DFT results

dissociation of adsorbed SiHF into adsorbed SiH and F on the Si-terminated (111) surface of C54-phase TiSi2 with 17.6 preadsorbed Si atoms per nm², 1.36 nm² cell
functional: rev-vdW-DF2
remark: this method missed its lab check on clean surfaces' barriers; the surface itself rearranges; the layer rearranges into a lower form than its reference; an adsorbed state may be short-lived; the layer has a lower arrangement that the search missed; the search may have missed a lower arrangement of the layer
reverse barrier referenced to the products adsorbed separately: 1.10 eV

cubic gallium monoarsenide, point defect La_Ga, neutral, La relaxed off the site, 1e20 defects/cm³
functional: r²SCAN + T-matrix and Boltzmann transport
remark: this method missed its lab check; rough, as an atom is too loosely held to be harmonic
lattice contribution to the thermal conductivity at 200 K: 21.4 W m⁻¹ K⁻¹
lattice contribution to the thermal conductivity at 400 K: 13.6 W m⁻¹ K⁻¹
lattice contribution to the thermal conductivity at 600 K: 10.2 W m⁻¹ K⁻¹

polar orthorhombic Hf0.5Zr0.5O2 (space group 29) with cation-site Ca at 3.12% and compensating O vacancies on 1.56% of the O sublattice, (111) film at +2% biaxial strain, one quasi-random Zr16Hf15CaO63 cell, uniform polarization reversal with the polar and spacer layers swapping roles
functional: r²SCAN
remark: the same calculation in r2SCAN+rVV10 missed its lab check; another path to the same state is lower; real films switch at far lower fields
intrinsic switching field from the maximum slope of the energy path, forward: 10.2 MV/cm
intrinsic switching field from the maximum slope of the energy path, backward: 9.8 MV/cm

gaseous PCl2(SMe)⁺, doublet, cation of: dichloro(methanethiolato)phosphine
functional: ωB97X-D3(BJ)
q_Hirshfeld(P): 0.37 e
least positive Hirshfeld charge at a single Cl center: 0.13 e
maximum Cl partial atomic charge (Hirshfeld): 0.14 e
Hirshfeld charge on the methanethiolato ligand: 0.37 e
Hirshfeld spin population ρ_spin(P): 0.46
minimum Hirshfeld spin population on any Cl atom: 0.11

a shorted capacitor of polar (Pca21) HfO2 (001) between B-ended TiB2(0001) electrodes, 8 cation planes thick, AlB2-type TiB2 strained to fit the film, abrupt single-domain model, polarization counted from cubic fluorite
functional: PBEsol with a finer k-mesh on r²SCAN+rVV10 geometries
remark: the same calculation in HSE06 missed its lab check
electron injection barrier at the electrode from which the polarization points away: 2.18 eV
n-type Schottky barrier with polarisation pointing towards the interface: 2.65 eV
hole Schottky barrier height with polarization pointing away from the interface: 2.30 eV
hole barrier Φ_h at the interface with positive bound polarization charge: 1.83 eV

gaseous AlCl(SH), name: chloro(sulfanyl)aluminium
functional: r²SCAN-D4//ωB97X-D3(BJ)
remark: not checked against measurements
ionisation energy (vertical): 8.44 eV
adiabatic ionization energy: 7.61 eV
EA_v: 1.44 eV
adiabatic electron affinity: 1.91 eV
vertical detachment energy of the anion: 2.30 eV

Si(100)-(2×1):H with one H on each dimer atom, etch step (*Si)Si(OH)3 + H2O(g) + NH3(g) → *SiH + NH3(g) + Si(OH)4(g) (H2O breaking the last Si-Si back bond, with NH3 as the proton's relay; once the site has reacted with 2 H2O), 1.18 nm² cell
functional: HSE06-D3(BJ)//r²SCAN+rVV10
remark: r2SCAN+rVV10 missed its lab check on barriers
barrier height measured from the adsorbed state: 0.66 eV
transition-state energy vs. reactants at infinite separation: -0.33 eV
reverse barrier height referenced to the adsorbed products: 1.25 eV
overall activation energy with desorption included, taken as the largest climb from any state to a later one: 0.70 eV

amorphous In-Ga-Zn-O (In:Ga:Zn = 3:1:2), Zn atom (bonded to 3 O; 3.22 Å from the defect) at interstitial H (charge -1; as H on metal; nearest metals Zn at 1.7 Å, Ga at 1.8 Å, In at 2.6 Å, Ga at 3.2 Å and Zn at 3.2 Å)
functional: LAK on r²SCAN geometries
remark: such values missed their lab check; a learned potential made the glass; usually not the lowest form at this charge
electric quadrupole interaction constant C_Q(⁶⁷Zn): -50.3 MHz

NH2/H-terminated AlN(10-10) (one NH2 on each surface Al, one H on each surface N), band of the rock of NH2 bonded to Al (mixed with the Al-N stretch of NH2 bonded to Al; 4 modes per cell) at the reacting site before the step N-H* + Hf(NMe2)4 → N-Hf(NMe2)3* + HNMe2, 0.9 nm² cell
functional: r²SCAN+rVV10
remark: less sure, as it couples to atoms that were held
mean harmonic wavenumber weighted by IR intensity: 726 cm^-1
harmonic wavenumber ν̃ of the deuterated analogue (D instead of H): 552 cm^-1

regular Si-Ge bond near the interface of SiO2 on Ge(001), 0.2 Å into the amorphous SiO2 from interface 2, total charge 0, reaction: Si-Ge + H2 → Si-H + H-Ge
functional: r²SCAN
remark: one path at one site in one model; the reactants have a lower arrangement; only H's modes are counted; not checked against measurements
ΔZPE of the forward barrier for H: 0.013 eV
zero-point correction to the forward migration or reaction barrier for ²H: 0.009 eV
change in reverse barrier height due to zero-point energy, H case: -0.093 eV
ΔE_ZPE,rev (D): -0.066 eV
ΔE_ZPE (reaction, H): 0.106 eV
ZPE(final state) − ZPE(initial state), D isotope: 0.075 eV

o-hafnium(IV) oxide [Pca21], point defect Re_Hf
functional: DD-RSH-CAM
closest rhenium–oxygen distance, charge state 0: 1.98 angstrom
Δr(Re) from the lattice site, q = 0: 0.27 angstrom
closest rhenium–oxygen distance, charge state -1: 2.01 angstrom
Δr(Re) from the lattice site, q = -1: 0.40 angstrom
closest rhenium–oxygen distance, charge state -2: 2.08 angstrom
Δr(Re) from the lattice site, q = -2: 0.52 angstrom

an adatom of K on free-standing monolayer 2H-WS2
functional: dielectric-dependent range-separated hybrid r²SCAN
thermodynamically stable charge state with the Fermi level at mid-gap: 1 e
most positive thermodynamically stable charge: 1 e
minimum stable defect charge q_min: 0.00 e

3C-carborundum, point defect O_C, charge +1, 1 unpaired electron, no free-carrier scattering, 1e20 defects/cm³, 300 K, relaxation-time approximation
functional: PBEsol (partly with r²SCAN force constants) + T-matrix and Boltzmann transport
remark: the same calculation in r2SCAN missed its lab check on dopants that give free carriers; the defect's scattering is probably a little low; leaves out scattering by the defect's spin or reorientation
frequency below which phonons carry 50% of the heat: 3.4 THz
phonon mean free path ℓ at which the normalised accumulated κ is 50%: 750 nm

fluorine incorporated in place of oxygen in an amorphous oxide of In, Ga and Zn in the atomic ratio 4:1:1, at an O site originally bonded to In at 2.12 Å, In at 2.15 Å, In at 2.17 Å, In at 2.20 Å, Fermi level at the conduction band minimum, against ½F2 and ½O2
functional: HISS
remark: a learned potential made the glass; not checked against measurements; one site in one model; includes a lasting rearrangement of the glass
E_form, charge state -1: 0.94 eV

the gas-phase reaction HfCpCl3 + Si(CH3)(OSiH3)3 → Hf(CH3)CpCl2 + SiCl(OSiH3)3, second reactant: a molecular model of a methyl; surface modeled: a low-k organosilicate
functional: r²SCAN-D4//ωB97X-D3(BJ)
remark: not checked against measurements; another of the model's groups binds in the highest saddle, which may lie too low
298 K activation enthalpy for the singlet channel measured from the separated-reactant asymptote: 162.8 kJ mol⁻¹

CH2CNH* → CH2CN* + H* on Cu(111)
functional: optB88-vdW//rev-vdW-DF2
remark: the same calculation in rev-vdW-DF2 missed its lab check
activation energy from the adsorbed reactant: 0.75 eV
transition-state energy referenced to the vapour-phase reactant: 0.02 eV

a-SiO2 with an OH site density of 4.1 sites/nm², inhibitor layer of CF3COOH (bound by CF3COOH + OH* → C2O2F3* + H2O), 1.45 nm² cell
functional: rev-vdW-DF2//r²SCAN+rVV10
remark: r2SCAN+rVV10 missed its lab check on layers' densities and losses; one patch of a glass that a learned potential made; the slab has a lower form
saturation uptake per unit area, until sites run out or further molecules gain over 0.5 eV less than the first: 3.4 molecules per nm²

clean RuAl(110), C atom (bonded to 3 H and C; one of 3 alike) of intact adsorbed AlEt3, coverage 1.00 per nm²
functional: r²SCAN+rVV10
smallest bonded C–H distance: 1.09 angstrom
maximum bond distance r_max(C–H): 1.13 angstrom
d_C-C: 1.52 angstrom
height z (z = 0 at the top heavy atom of the adsorbate-free surface): 2.9 angstrom

2-dimethylaminoethanol adsorbed on hydroxylated α-Al2O3(0001), with 15.3 bridging OH per nm², coverage 0.73 per nm², intact
functional: r²SCAN+rVV10
remark: not checked against measurements
E_ads (negative for stable adsorption): -1.04 eV

wz-GaN:Zn,Nb with 33.3% Zn and 16.7% Nb as percentages of all cation sites, stress-free, one quasi-random Ga24Zn16Nb8N48 cell
functional: LDA
remark: not checked against measurements
open-circuit longitudinal sound velocity along the c axis: 6.64 km/s

CaHfO3 crystallized in a perovskite lattice, (111) film at -2% biaxial strain, space group P21/c
functional: PBEsol
remark: not checked against measurements
lowest zone-center optical phonon frequency of the 20-atom cell without LO-TO splitting: 83 cm^-1
highest long-wavelength optical phonon frequency (20-atom cell, no longitudinal-transverse splitting): 805 cm^-1

amorphous indium gallium zinc oxide (In:Ga:Zn = 5:1:6 in atomic ratio) with interstitial fluorine, at a site where it rests at charge -1 as a fluoride ion, with F bonded to In at 2.09 Å, Zn at 2.09 Å, Fermi level at the conduction band minimum, against ½F2
functional: HISS
remark: a learned potential made the glass; not checked against measurements; one site in one model
E_form, charge state -1: -3.73 eV

individual Mo atom on free-standing graphene with a pore-6 defect (six atoms of one ring removed) and 6 N substitutionals on the rim sites
functional: r²SCAN+rVV10
remark: this method missed its lab check
E_ads at the most favorable site, referenced to the isolated atom, positive for binding: 5.09 eV
relative energy of the deepest site (zero: Mo atom in its bulk): 0.90 eV
energy of the most strongly bound site measured from the adatom state on the pristine sheet: -4.80 eV

NaBi intermetallic [P4/mmm], r2SCAN structure
functional: PBEsol
remark: without dispersion, so weakly bound layers or chains may lie too far apart; the lattice has imaginary phonons at 295 K in one or more functionals
⟨v_F⟩: 13.2 ×10⁵ m/s